First-principles data

1. C-for-N substitution near the interface of pseudomorphic Al0.25Ga0.75N on GaN(0001), 3.6 Å into the Al0.25Ga0.75N from interface 1, the Ga face, (0001), of GaN against Al0.25Ga0.75N: DFT-r2SCAN (remark: one site in one model; shallow levels aren't counted) stable charge with the Fermi level at the VBM of GaN 0.00 e, stable charge with the Fermi level at the CBM of GaN -1 e
2. gallium vacancy near the interface of HfO2 with the (0001) surface of GaN, depth 1.6 Å in GaN, interface 2 = N-polar (000-1) GaN meeting HfO2, 4 N nearest neighbours: DFT-r2SCAN (remark: one site in one model; shallow levels aren't counted; the defect moves or rebonds away from this site; includes a wider rearrangement of the stack) stable charge with the Fermi level at the VBM of GaN 4 e, stable charge with the Fermi level at the CBM of GaN -3 e
3. V_N–F pair near the Si3N4/GaN heterointerface on the polar faces, a-Si3N4/GaN(000-1) N-face, interface 2, 1.4 Å into the a-Si3N4: TASK (remark: one site in one model; shallow levels aren't counted) stable charge with the Fermi level at the VBM of GaN 2 e, stable charge with the Fermi level at the CBM of GaN 0.00 e
4. gallium vacancy near the interface of SiO2 with the (1-100) surface of GaN, GaN side of interface 2, depth 6.2 Å, 4 N first neighbours: DFT-r2SCAN (remark: one site in one model; shallow levels aren't counted; the defect moves or rebonds away from this site) stable charge with the Fermi level at the VBM of GaN 3 e, stable charge with the Fermi level at the CBM of GaN -3 e